1. MnFeGe2 (P21, monoclinic), [100] axis strained uniaxially by +0.8%: r²SCAN electronic density of states near the Fermi level (within about 0.2 eV) 0.509 states/eV per atom, spin polarization near the Fermi level -5.93 %, maximum local spin moment 2.727 μ_B
2. Cu (Cmcm): PBE+D3(BJ) electronic density of states near the Fermi level (within about 0.2 eV) 0.276 states/eV per atom, average v_F 10.09 10⁵ m/s
3. Ca2PtZn (Amm2, orthorhombic), [010] axis strained uniaxially by -1.6%: GGA-PBE electronic density of states near the Fermi level (within about 0.2 eV) 0.570 states/eV per atom, average v_F 4.784 10⁵ m/s, total energy per atom referenced to zero strain 0.776 meV/atom, tension-positive uniaxial stress -0.489 GPa
4. Cd3In2 (P-3m1, trigonal): DFT-LDA electronic density of states near the Fermi level (within about 0.2 eV) 0.406 states/eV per atom
5. Mo3Ag (Pm-3m): r²SCAN electronic density of states near the Fermi level (within about 0.2 eV) 0.556 states/eV per atom, average v_F 6.774 10⁵ m/s
6. Co2Ni (Cm): GGA-PBEsol electronic density of states near the Fermi level (within about 0.2 eV) 0.939 states/eV per atom, spin polarization near the Fermi level -68.35 %, maximum local spin moment 1.622 μ_B
7. titanium monosilicide (Pm-3m, cubic), under 1.5 GPa: r²SCAN electronic density of states near the Fermi level (within about 0.2 eV) 1.395 states/eV per atom, average v_F 2.644 10⁵ m/s
8. GaBNP (P-6m2): r2SCAN+rVV10 (remark: doubtful) electronic density of states near the Fermi level (within about 0.2 eV) 0.180 states/eV per atom
9. InGaNAs (R3m, rhombohedral), +1.2% isotropic strain within the (0001) plane: AM05 electronic density of states near the Fermi level (within about 0.2 eV) 0.275 states/eV per atom
10. Ba2CuTe3 (P-6, hexagonal): PBEsol+D3+SOC electronic density of states near the Fermi level (within about 0.2 eV) 0.836 states/eV per atom
11. AgAu2In (F-43m, cubic): revPBE electronic density of states near the Fermi level (within about 0.2 eV) 0.269 states/eV per atom, average v_F 13.24 10⁵ m/s
12. Ga2B2N3P (Pmm2, orthorhombic), under 2 GPa: PBE+D3(BJ) electronic density of states near the Fermi level (within about 0.2 eV) 0.185 states/eV per atom
13. Mg2TlAl (F-43m, cubic): r²SCAN electronic density of states near the Fermi level (within about 0.2 eV) 0.409 states/eV per atom
14. K2Al3Ga3 (R3m): PBE+D3 electronic density of states near the Fermi level (within about 0.2 eV) 0.262 states/eV per atom
15. LuTaSe4 (P-4m2, tetragonal): GGA-PBE (remark: doubtful) electronic density of states near the Fermi level (within about 0.2 eV) 0.146 states/eV per atom
16. In5Sn (R32, rhombohedral), -1% isotropic strain within the (0001) plane: r2SCAN+rVV10+SOC (remark: doubtful: the k-mesh, or the interpolation on it, may be too coarse) electronic density of states near the Fermi level (within about 0.2 eV) 0.486 states/eV per atom